Computed values

With r²SCAN, we obtain for ZrNbO4 (C2/m) an EPC constant λ at an n-type doping level of 0.05 electrons/atom (r2SCAN) of 0.53, an Allen-Dynes logarithmic average frequency ω_ln for n-type doping of 0.05 carriers per atom, calculated with r2SCAN of 25.9 meV, a T_c (anisotropic, r2SCAN, 0.05 e⁻/atom doping) of 4.4 K and a superconducting critical temperature T_c with 0.05 added electrons per atom in r2SCAN of 4.0 K. With r²SCAN, we obtain for orthorhombic GeS (Pnma) an EPC constant λ at an n-type doping level of 0.05 electrons/atom (r2SCAN) of 0.77, an Allen-Dynes logarithmic average frequency ω_ln for n-type doping of 0.05 carriers per atom, calculated with r2SCAN of 12.8 meV, a T_c (anisotropic, r2SCAN, 0.05 e⁻/atom doping) of 6.3 K and a superconducting critical temperature T_c with 0.05 added electrons per atom in r2SCAN of 6.1 K. Calculations on GeSb2Te4 (R-3m) with r²SCAN yield an EPC constant λ at an n-type doping level of 0.05 electrons/atom (r2SCAN) of 0.80, an Allen-Dynes logarithmic average frequency ω_ln for n-type doping of 0.05 carriers per atom, calculated with r2SCAN of 8.6 meV, a T_c (anisotropic, r2SCAN, 0.05 e⁻/atom doping) of 4.8 K and a superconducting critical temperature T_c with 0.05 added electrons per atom in r2SCAN of 4.6 K. With r²SCAN, we obtain for ZrSnO4 (Cmmm, No. 65) an EPC constant λ at an n-type doping level of 0.05 electrons/atom (r2SCAN) of 0.338, an Allen-Dynes logarithmic average frequency ω_ln for n-type doping of 0.05 carriers per atom, calculated with r2SCAN of 38.7 meV, a T_c (anisotropic, r2SCAN, 0.05 e⁻/atom doping) of 0.5 K and a superconducting critical temperature T_c with 0.05 added electrons per atom in r2SCAN of 0.5 K.